DFT results

Q: What does DFT (r2SCAN) give for hexagonal Lu-Tl compound Lu3Tl (P63/mmc, #194)?
A: The shear modulus is 33 GPa and the E is 84 GPa.

Q: What does DFT (PBEsol) give for α-TiAu?
A: The shear modulus is 70 GPa and the E is 185 GPa.